DFT-r2SCAN run on (110) Mg4Ag5Bi surface [P4/mmm, tetragonal], t_film = 7.1 Å finished: average nearest-neighbor distance = 2.833 Å, distance between the top and bottom atomic planes of the slab = 5.156 Å, minimum interatomic distance = 2.763 Å